Compound	Symmetry	Method	Result
protactinium oxytribromide (PaOBr3)	C2/m	HSE06	electronic permittivity 3.87; refractive index 1.97; birefringence 0.141; reflectance below the gap 0.106; electronic polarisability 16.8 Å³ per formula unit
alpha-CoV2O6	C2/m	PBEsol+U	electronic permittivity 6.43; ionic permittivity 10.5; refractive index 2.54; birefringence 0.241; reflectance below the gap 0.189; electronic polarisability 15.1 Å³ per formula unit
CHF2KO4S2	P21/c	r²SCAN and r²SCAN+rVV10	electronic permittivity 2.35; ionic permittivity 2.18; refractive index 1.53; birefringence 0.134; reflectance below the gap 0.044; electronic polarisability 11.0 Å³ per formula unit
Y3CrO6	R-3	r²SCAN+U and HSE06	electronic permittivity 3.83; ionic permittivity 7.92; refractive index 1.96; birefringence 0.034; reflectance below the gap 0.105; electronic polarisability 15.6 Å³ per formula unit